Computed values

crystal, space group, case, theory, remark, result
CuSe2, Pnnm, (010)-oriented surface, RPBE, "on (010), next to Se", "final-state energy EFS for O2 dissociation (adjacent fragments, RPBE) -0.23 eV"
Li2CaO2, P-3m1, -, r2SCAN, -, atomic volume 10.4 Å³ per atom
ordered Ga0.5Al0.5Te, P-6m2, -, r2SCAN, -, volumetric mass density 4.52 g/cm³; signed distance to the hull of all other phases (positive above) 16 meV/atom; cohesive energy per atom 3.20 eV per atom
Hf5Pb3B, P63/mcm, -, r2SCAN, -, shear modulus 70 GPa; elastic modulus 174 GPa
La2AgZn5, Cmcm, -, r2SCAN, -, volumetric mass density 7.06 g/cm³; signed distance to the hull of all other phases (positive above) 19 meV/atom; cohesive energy per atom 2.60 eV per atom; DOS(EF) 0.69 per eV per atom
YZr4N4, I4/m, (310)-oriented surface, r2SCAN, -, surface formation energy 1.46 J/m2
Hf2NbIn, Cmcm, -, r2SCAN, -, E_f -0.16 eV per atom
CuGe12Si16P3, P1, interstitial Cu, r2SCAN, -, partial atomic volume of a single added Cu atom 14.6 Å^3; change in total magnetization of the cell upon insertion of one Cu atom 1 μB
Ag6(TeO6)(O2), R-3, -, r2SCAN, -, largest atomic magnetic moment 0.34 μB; magnetisation μ0M 0.00 T; energy of the lowest non-ferromagnetic order relative to the ferromagnetic state -13 meV per magnetic atom
ScAl2Ge, I4/mmm, -, r2SCAN+rVV10, -, B0 94 GPa
chalcopyrite MgSiP2, -, -, PBEsol with ACBN0's U's, -, average p-shell U value of the most electronegative anion from the ACBN0 functional 3.7 eV
Hf7ZrO16, I-4m2, -, r2SCAN0, -, calculated band gap Eg 7.38 eV